Computed values

Formula  System  Functional  Remark  Result
bixbyite In2O3 exposing an adsorbate-free (111) plane  C atom (bonded to H, N and C; one of 2 alike) of intact adsorbed pyridine, adsorption density 0.56 nm⁻²  r2SCAN ΔSCF on r2SCAN+rVV10 geometries  not checked against measurements; less sure, as electrons probably drifted into a level that the hole pulls down  shift in C 1s binding energy from C bonded to H, N and C in gaseous pyridine 0.07 eV; final-state (screening) part of the C 1s shift (relative to C bonded to H, N and C in gaseous pyridine) -1.40 eV
near-interface Si vacancy at nitrided SiO2 on the polar faces of 4H-SiC  3.8 Å into the 4H-SiC from interface 2, the C face, (000-1), of 4H-SiC against nitrided SiO2, at a site bonded to 4 C  r2SCAN meta-GGA  one site in one model; the same calculation in HSE06 missed its lab check  effective correlation energy U for defect charge q = -2 0.42 eV; effective correlation energy U for defect charge q = -3 0.57 eV